PBEsol gives InAl2PAs2 (space group Cm) a lattice constant a of 13.45 angstrom, a b-axis lattice constant of 4.052 angstrom, a cell length c of 5.739 angstrom, a mass per unit volume of 4.100 g/cc, a nearest-neighbor distance averaged over all atoms of 2.434 angstrom and a conventional unit cell angle β of 115.1 deg.

r2SCAN gives N_O in α-dirhodium trioxide (16.7% N-doped) a lattice constant a of 5.182 angstrom, a cell length c of 13.64 angstrom, an average distance from the dopant site to its 4 nearest neighbors of 1.994 angstrom and a change in average atomic volume of -0.686 %.